DFT results

Crystal, Symmetry, Functional, Result
MnLuPO, Pmc2_1, DFT-r2SCAN, volume 17.4 Å³/atom
AgRhLa2, R3m, DFT-r2SCAN, interband ε2 (3 eV) 14; interband ε2 (5 eV) 6.1
InRb6P3S14, C2/c, r2SCAN + spin-orbit coupling, valence spin splitting 0.00 meV; valence spin splitting coefficient α 0.00 eV Å; conduction spin splitting 0.00 meV; conduction spin splitting coefficient α 0.00 eV Å
Ba4TiIr3O12, R-3m, DFT-r2SCAN, field gradient Vzz (Ti) 1.22 ×10²¹ V/m²; field gradient's asymmetry (Ti) 0.00; quadrupole coupling size (Ti) 7.28 MHz; highest NQR line (Ti) 1.56 MHz
Sc2PdZn6, C2/m, DFT-r2SCAN, bulk modulus 99 GPa
MgI2O6, P2_1, DFT-r2SCAN, elastic constant (C11) 101 GPa; elastic constant (C12) 19.5 GPa; elastic constant (C13) 23.1 GPa; elastic constant (C22) 27.0 GPa; elastic constant (C23) 28.9 GPa; elastic constant (C33) 102 GPa
Y4Si2O7S3, I4_1/amd, DFT-r2SCAN, mean Bader basin volume (Y) 13.1 Å³; mean Bader basin volume (Si) 2.8 Å³; mean Bader basin volume (O) 13.4 Å³; mean Bader basin volume (S) 27.0 Å³
V3BiO9, C222_1, DFT-r2SCAN, density 4.22 g/cm³